Q: What does SevenNet-l3i5 (machine-learned potential) give for AlGaAg$_2$O$_4$ (P$\bar{3}$m1)?
A: The C$_{44}$ is 15.85 GPa and the Poisson's ratio (Voigt–Reuss–Hill average) is 0.350.

Task: estimate the DFT (PBE) result for Zn$_8$S$_2$Se$_3$Te$_3$ (Pm).
Answer: a-axis length 7.137 Å, b-axis lattice constant 4.124 Å, cell parameter along the c axis 13.52 Å, density 5.038 g cm⁻³, mean nearest-neighbour distance 2.467 Å and lattice angle β of the conventional cell 90.03 deg

Task: estimate the DFT-LDA result for orthorhombic GeS (Pnma).
Answer: bulk elastic modulus 46 GPa
Experiment gives GeS (Pnma) a bulk modulus of 40.7 GPa (alpha-SnS type).

Q: What does DFT (PBE) give for NbMnC$_2$ (Amm2)?
A: The density of states within about 0.2 eV of the Fermi energy is 0.510 states/eV per atom, the mean magnitude of the group velocity on the Fermi surface is 3.626 10⁵ m/s, the spin polarisation near the Fermi level is -32.11 % and the maximum site-projected spin moment is 0.962 Bohr magnetons.

Q: What does r2SCAN meta-GGA give for ordered Cd$_{0.8}$Hg$_{0.2}$S (Imm2)?
A: The calculated E$_g$^dir is 1.107 eV.

Task: estimate the r2SCAN meta-GGA result for Al$_2$CuNi (P4/mmm) (+3.6% biaxial strain in (001), no Poisson relaxation).
Answer: density of states within about 0.2 eV of the Fermi energy 0.252 states/eV per atom and mean magnitude of the group velocity on the Fermi surface 8.892 10⁵ m/s

Q: What does LAK give for 3C-carborundum (remark: doubtful: it includes the strain energy of another functional's geometry)?
A: The enthalpy of formation is -0.3 eV atom⁻¹.
As measured, SiC (F-43m) has a formation enthalpy of -65.3 kJ/mol (β, cubic, 298 K).

Task: estimate the DFT (PBE) result for GeSi$_2$O$_6$ (C222) (+2% strain applied along the [010] axis).
Answer: strain energy per atom 1.490 meV/atom and uniaxial stress (tension positive) 1.641 GPa

Q: What does PBE0@PBE give for LaYSi$_2$O$_7$ (C2)?
A: The calculated E$_g$^dir is 7.539 eV.

Q: What does DFT (PBE) give for a sheet of W2SSe3?
A: The mean nearest-neighbour distance is 2.483 Å, the vertical distance between the top and bottom atoms is 3.411 Å, the a-axis length is 3.285 Å, the b-axis lattice constant is 5.685 Å and the ⟨d$_{NN}$⟩ (W site, 6-fold coordination) is 2.516 Å.

Task: estimate the GFN1-xTB (tight binding) result for ordered Zr$_{0.25}$Ti$_{0.75}$S$_2$ (P$\bar{4}$m2) (remark: doubtful: it relaxed to a cell whose proportions differ from the given one's by over 8%).
Answer: lowest optical-branch frequency at the BZ center (negative for an imaginary mode) -93.62 cm^-1

Task: estimate the DFT (PBEsol) result for gallium trifluoride (R$\bar{3}$c) (in the AlF$_3$ lattice).
Answer: ε(0) 7

Task: estimate the DFT (PBEsol) result for WNbTa$_2$O$_8$ (Imm2) (+1.6% biaxial strain in (001), no Poisson relaxation) (remark: doubtful: the cells may differ in a second way, such as a distortion that only some of them made, so their differences needn't come from the stated change).
Answer: density of states within about 0.4 eV of the Fermi energy 0.424 states/eV per atom, strain energy per atom 14.31 meV/atom and mean in-plane normal stress in the tension-positive convention 9.193 GPa

Q: What does PW91 give for BiGaFe$_6$ (P$\bar{6}$m2) (magnetic moments reversed on every other (0001) plane)?
A: The net magnetization is 0.0 μ_B/atom.

Task: estimate the r2SCAN meta-GGA result for Y$_2$OTe$_2$ (P$\bar{6}$m2) (-2% strain applied along the [0001] axis).
Answer: average volume per atom 27 Å³/atom

Task: estimate the PET-OMat-S (machine-learned potential) result for NiFe (P4/nmm) (+2% biaxial strain in the (110) plane, other dimensions held).
Answer: strain energy per atom 9.756 meV/atom and mean in-plane normal stress in the tension-positive convention 6.717 GPa

Task: estimate the PBE+D3(BJ) result for PtSnS$_4$ (P$\bar{3}$m1) ((0001) biaxial strain, ε = +1%).
Answer: electron effective mass 0.40 mₑ

Task: estimate the rVV10 result for a nanosheet of Ga$_2$AlIn$_3$Se$_6$ (biaxial strain ε$_∥$ = +1.2%).
Answer: directional harmonic mean hole mass ⟨1/m$_h$*⟩⁻¹ 2.544 mₑ, strain energy per atom 2.206 meV/atom and avg. in-plane σ$_{2D}$ (tension > 0) 0.837 N/m

Q: What does PBE+U give for CoNiO3 (R-3) (-4.5% biaxial strain in the (0001) plane)?
A: The maximum site-projected spin moment is 1.655 Bohr magnetons.

Task: estimate the EAM (force field) result for NiPtFe$_2$ (Pmmm) (+1.2% strain applied along the [010] axis).
Answer: average volume per atom 12 Å³/atom

Q: What does DFT (PBE) give for Ga$_2$In$_2$SeTe$_3$ (Fmm2)?
A: The a-axis length is 6.713 Å, the b-axis lattice constant is 11.96 Å, the cell parameter along the c axis is 12.08 Å, the density is 5.689 g cm⁻³, the mean nearest-neighbour distance is 2.770 Å and the shortest Te nearest-neighbour distance is 2.681 Å.

Task: estimate the PET-OMat-S (machine-learned potential) result for CrTiC$_2$ (R$\bar{3}$m) (-1.2% strain applied along the [0001] axis).
Answer: strain energy per atom 1.628 meV/atom and uniaxial stress (tension positive) -4.580 GPa

Task: estimate the DFT (PBEsol) result for PrLaCl$_6$ (P$\bar{6}$) ((0001) biaxial strain, ε = +0.8%).
Answer: average volume per atom 25 Å³/atom

Task: estimate the PET-OMAD-S+D3(BJ) (machine-learned potential) result for TaInK$_4$Cl$_{12}$ (R$\bar{3}$m) ((0001) biaxial strain, ε = -1.5%).
Answer: strain energy per atom 1.420 meV/atom and mean in-plane normal stress in the tension-positive convention -0.625 GPa